With HSE06, we obtain for the Mg_Ti defect in anatase titania (in its lowest form at each charge) (remark: not checked against measurements) a change in formation energy at a hydrostatic volume change of -1.5% (charge -2, Fermi level at the valence band top) of 66 meV, a change in formation energy at -2% biaxial strain in the (001) plane (charge -2, Fermi level at the valence band top) of 325 meV and a change in formation energy at -1% strain under uniaxial stress along [100] (charge -2, Fermi level at the valence band top) of 72 meV.
Calculations on the reaction Mo(cht)(CO)3 → Mo(cht)(CO)2* + CO* (Mo(cht)(CO)3 = tricarbonyl(cycloheptatriene)molybdenum) at a full inhibitor layer of butanethiol (bound by BuSH → C4H9S* + ½ H2; 5.6 per nm²) on pristine TiN(100) (1.78 nm² cell) with r²SCAN+rVV10 (remark: not checked against measurements; from a constrained structure, not a true saddle; its electronic state is in doubt; the reference layer relaxed to a lower form) yield a transition-state energy (relative to the separated reactants) of 6.53 eV, an activation barrier (from the adsorbed state) of 6.98 eV and a shift of the transition-state energy by the inhibitor (inhibited less uninhibited surface, each at its best site) of 7.59 eV.
With vdW-DF2, we obtain for bis(1-dimethylamino-2-methyl-2-propoxo)germanium adsorbed on bare Cu(111) (coverage 0.67 per nm², intact) (remark: the same calculation in r2SCAN+rVV10 missed its lab check) an adsorption energy (negative if bound) of -1.03 eV.
Calculations on adsorbed NH2 on Al-terminated Al3Ta(110) with rev-vdW-DF2 (remark: this method missed its lab check) yield a formation energy (against NH3(g) and H2(g)) of -1.20 eV.
Calculations on surface-bound NO on the mixed Hf/N-terminated (100) plane of HfN (1.03 nm² cell) with rev-vdW-DF2 (remark: the surface itself rearranges; at best metastable in rev-vdW-DF2; a structure isn't fully relaxed; may be far too high, as forms that rebuild the surface were set aside) yield a work function (7.8 per nm²) of 6.24 eV and a mean Bader charge per adsorbate (7.8 per nm²) of -1.50 e.
Calculations on 2H-MoS2 (P63/mmc) with a substitutional As_S density of 7.7×10²⁰ cm⁻³ (2.08% of the S sublattice) (bulk layered crystal, periodic array of neutral dopants, at the undoped r2SCAN+rVV10 lattice, no spin-orbit coupling) with HSE06 on r²SCAN+rVV10 geometries (remark: not checked against measurements) yield a dopant scattering potential for holes (rms matrix element times cell volume, between states 0.66 Å⁻¹ apart and 0.62 eV from the band edge) of 65 eV Å³.
With r2SCAN, we obtain for W at the Σ3 (110) twist grain boundary in bcc Mo (one solute atom per 0.84 nm²) (remark: not checked against measurements) a free-surface segregation energy from a substitutional site in bulk Mo (negative if bound) (solute at its most stable site on either fracture surface) of 0.01 eV.
Calculations on the reaction Al(N(CH3)2)2* + TiI4* → Al(N(CH3)2)2I* + TiI3* on Al-terminated Al3Ti(110) with r²SCAN+rVV10//rev-vdW-DF2 (remark: the same calculation in rev-vdW-DF2 missed its lab check; may include the slab's own magnetism; the saddle is only one stage's, and another may be higher; DFT didn't follow the whole path) yield an activation barrier from the separately adsorbed reactants of 0.24 eV.
With r²SCAN+rVV10, we obtain for initially bare amorphous InGaZnO4, after replacing 0.9 O per nm² by S (1.16 nm² cell) (remark: from a provisional projection; one patch of a glass that a learned potential made) a mean ICOHP of the intact back bonds to O before the modification (surface Zn bonded to 1 S of the added atoms) of -1.80 eV and a mean ICOHP of the intact back bonds to O after the modification (surface Zn bonded to 1 S of the added atoms) of -1.77 eV.
With r²SCAN + Boltzmann transport with a constant mean free path, we obtain for Zr5Rh2In4 (Pbam) (r2SCAN structure, axes c < a < b) (remark: this method missed its lab check; so anisotropic that a polycrystal's value can lie far from the mean) an ordinary weak-field Hall coefficient at 295 K (negative if electron-like) (field along a) of -12.0 ×10⁻¹⁰ m³/C, an ordinary weak-field Hall coefficient at 295 K (negative if electron-like) (field along b) of -6.96 ×10⁻¹⁰ m³/C, an ordinary weak-field Hall coefficient at 295 K (negative if electron-like) (field along c) of -67.8 ×10⁻¹⁰ m³/C and an ordinary weak-field Hall coefficient at 295 K (negative if electron-like) (averaged over directions) of -28.9 ×10⁻¹⁰ m³/C.
With LDA, we obtain for the antipolar Pbca phase of Hf0.5Zr0.5O2 with 12.5% of the cations replaced by La, another 6.25% by Ce and 3.12% of the O atoms removed for charge compensation (stress-free, one quasi-random Hf13Zr13La4Ce2O62 cell) (remark: not checked against measurements; the antipolar phase is strongly distorted) a shortest edge of the pseudocubic cell of 5.103 Å, a middle edge of the pseudocubic cell of 5.127 Å and a longest edge of the pseudocubic cell of 5.214 Å.
Calculations on gaseous SiMe2(NH2) (name: amidodimethylsilicon) with ωB97M-V//ωB97X-D3(BJ) yield a change in the cation's energy on relaxing from the neutral's geometry of -1.18 eV and a change in the anion's energy on relaxing from the neutral's geometry of -0.62 eV.
With PBE0-D3(BJ)//ωB97X-D3(BJ), we obtain for the gas-phase dissociative electron attachment e⁻ + PBr3 → PBr2 + Br⁻ (remark: not checked against measurements) a thermochemical threshold energy at 0 K of -0.69 eV.
Calculations on F⁻ formation from gaseous YOF by electron-induced ion-pair dissociation, leaving YO⁺ with r²SCAN-D4//ωB97X-D3(BJ) (remark: not checked against measurements) yield a thermochemical threshold energy at 0 K of 8.74 eV.
With r²SCAN+SOC, we obtain for LiAg2Ge (Fm-3m) (remark: not checked against measurements; the phonons aren't converged) a product ρλ of resistivity and mean free path (constant mean free path) of 11.8 ×10⁻¹⁶ Ω m².
Calculations on orthorhombic ScPdSi (Pnma, #62) (r2SCAN structure, axes b < a < c) with r²SCAN+SOC + Boltzmann transport with a constant mean free path (remark: the same calculation in r2SCAN missed its lab check; so anisotropic that a polycrystal's value can lie far from the mean) yield an ordinary weak-field Hall coefficient at 295 K (negative if electron-like) (field along a) of 3.00 ×10⁻¹⁰ m³/C, an ordinary weak-field Hall coefficient at 295 K (negative if electron-like) (field along b) of 0.976 ×10⁻¹⁰ m³/C, an ordinary weak-field Hall coefficient at 295 K (negative if electron-like) (field along c) of 3.16 ×10⁻¹⁰ m³/C and an ordinary weak-field Hall coefficient at 295 K (negative if electron-like) (averaged over directions) of 2.38 ×10⁻¹⁰ m³/C.
With ωB97M-V without VV10//ωB97X-D3(BJ), we obtain for gaseous InFI2 (name: fluorodiiodoindium) (remark: not checked against measurements) a mean static electronic polarizability of 15.7 Å³.
Calculations on the aqueous oxidation of the Si-Si bond of Si(OH)-Si across the dimer of a nine-atom cage cut from Si(100) and capped with H (a cluster model of silicon) by peracetic acid (3 further explicit waters, etchant at 1 mol/L, multistep oxidation) with PBE0-D3(BJ)/SMD//B3LYP-D4 (remark: this method missed its lab check) yield a Gibbs energy of the reactant complex relative to the separated reactants (25 °C) of 8.1 kJ/mol, a Gibbs energy of the intermediate relative to the separated reactants (adduct, 25 °C) of 69.2 kJ/mol, a Gibbs energy of the second transition state relative to the separated reactants (Si-O forms, Si-Si breaks and O-O breaks, 25 °C) of 70.5 kJ/mol and a Gibbs energy of the product complex relative to the separated reactants (25 °C) of -474.5 kJ/mol.
Calculations on gaseous Ru(CO)2(N2) (name: dicarbonyl(dinitrogen)ruthenium) with ωB97M-V//ωB97X-D3(BJ) (remark: not checked against measurements; unsure, as CCSD(T) disagrees) yield an adiabatic ionization energy of 7.01 eV.
Calculations on the reaction Zn(hfac)* + F* → ZnF(hfac)(g) at the added Zn atom (originally bonded to 5 F) on ZnF2(110) + 1 ZnF2 unit (1.65 nm² cell) with rev-vdW-DF2//r²SCAN+rVV10 (remark: not checked against measurements) yield a desorption energy of the etch product of 2.16 eV.
Calculations on O-site vacancy in 1:2 In:Ga amorphous oxide (cation atomic ratio) (180-atom sample no. 2, Fermi level at the conduction band minimum, against ½O2) with DD-PBE0 (remark: a learned potential made the glass; not checked against measurements; corrected for the glass's own relaxation) yield a formation energy at the most stable site (charge +2) of 3.46 eV.
With r2SCAN, we obtain for polar orthorhombic (Pca21) ZrO2 with Y on 6.25% of the cation sites and compensating vacancies on 1.56% of the O sites (stress-free, one quasi-random Zr30Y2O63 cell) a mean static permittivity (at fixed strain) of 26.0, a mean optical permittivity of 4.94, a static permittivity along the long axis a (at fixed strain) of 21.7, a static permittivity along b (at fixed strain) of 27.4 and a static permittivity along the polar axis c (at fixed strain) of 29.0.
With HSE06 ΔSCF on r²SCAN+rVV10 geometries, we obtain for an O atom (in C2F3O2; bonded to C, and to Si of the surface) of reacted CF3COOH (split into C2F3O2 (on Si) and H (on N)) on amorphous Si3N4 bearing 4.3 NH2 groups and 4.3 NH groups per square nanometer (coverage 0.86 per nm²) (remark: its lab check passed, but had no case like this; one small patch, and a learned potential made the glass; the surface is metastable, as it has a lower form; other products may be lower) a core-level O 1s binding energy (from the vacuum level of the adsorbate-free surface, calibrated to one measured line) of 537.76 eV.
Calculations on the reaction P2* → 2 P* on Al-terminated γ-TiAl(110) with harmonic transition-state theory on r²SCAN+rVV10//rev-vdW-DF2 (remark: the same calculation in rev-vdW-DF2 missed its lab check on barriers; the slab's lower magnetic state isn't used) yield a log10 of the forward rate constant in s⁻¹ (200 °C) of 7.8, a log10 of the forward rate constant in s⁻¹ (300 °C) of 8.8, a log10 of the forward rate constant in s⁻¹ (400 °C) of 9.4 and a log10 of the backward rate constant in s⁻¹ (300 °C, per site at unit coverages) of 9.2.
With CCSD(T)//ωB97X-D3(BJ), we obtain for the gas-phase DEA channel PH2(CH=CH2) + e⁻ → PH2⁻ + C2H3 (remark: not checked against measurements) a thermochemical threshold energy at 0 K of 2.19 eV.
Calculations on the gas-phase reaction SiCl(CH3)3 → SiCl(CH2)(CH3)2 + H with CCSD(T)//PBE0-D3(BJ) (remark: not checked against measurements) yield a reaction enthalpy at 298 K of 424.4 kJ/mol.
With ωB97M-V//ωB97X-D3(BJ), we obtain for electron-impact cracking of SiF2I gas to SiF2⁺ + I + 2e⁻ (remark: not checked against measurements) a thermochemical threshold energy at 0 K of 11.71 eV.
With harmonic transition-state theory on r²SCAN+rVV10//rev-vdW-DF2, we obtain for the surface reaction Rh(C2H5)F2_ads → Rh(C2H5)F_ads + F_ads on RhAl(110), Al/Rh termination (remark: the same calculation in rev-vdW-DF2 missed its lab check on barriers) a log10 of the forward rate constant in s⁻¹ (200 °C) of 7.3, a log10 of the forward rate constant in s⁻¹ (300 °C) of 8.2, a log10 of the forward rate constant in s⁻¹ (400 °C) of 8.9 and a log10 of the backward rate constant in s⁻¹ (300 °C, per site at unit coverages) of 7.2.
With ωB97X-D3(BJ), we obtain for gaseous Si(NEtMe)(OMe)2⁻ (singlet, anion of: (ethylmethylamido)dimethoxosilicon) a Si-N distance of 1.791 Å, a shortest Si-O distance (center to ligand) of 1.743 Å, a longest Si-O distance (center to ligand) of 1.757 Å, a smallest N-Si-O angle of 98 degrees, a largest N-Si-O angle of 99 degrees and a O-Si-O angle of 94 degrees.
Calculations on O on N's site next to a vacancy of N in Si2N2O (Cmc21) (charge 0) with r2SCAN (remark: such values missed their lab check) yield an initial-state N 1s binding-energy shift from the perfect crystal (one atom 3.6 Å from the defect's centre, the lower in value of 2 sorts there) of 0.02 eV, an initial-state N 1s binding-energy shift from the perfect crystal (one atom 3.6 Å from the defect's centre, the higher in value of 2 sorts there) of 0.19 eV, an initial-state O 1s binding-energy shift from the perfect crystal (one atom 3.8 Å from the defect's centre) of 0.07 eV, an initial-state N 1s binding-energy shift from the perfect crystal (one atom 4.1 Å from the defect's centre) of -0.01 eV, an initial-state N 1s binding-energy shift from the perfect crystal (one atom 4.2 Å from the defect's centre) of 0.03 eV and an initial-state N 1s binding-energy shift from the perfect crystal (one atom 6.1 Å from the defect's centre) of -0.25 eV.
Calculations on gaseous CrOCl3 (name: trichlorooxochromium) with ωB97M-V//ωB97X-D3(BJ) yield a change in the cation's energy on relaxing from the neutral's geometry of -0.33 eV and a change in the anion's energy on relaxing from the neutral's geometry of -0.48 eV.
With PBEsol, we obtain for Au(100) a work function of 5.2 eV.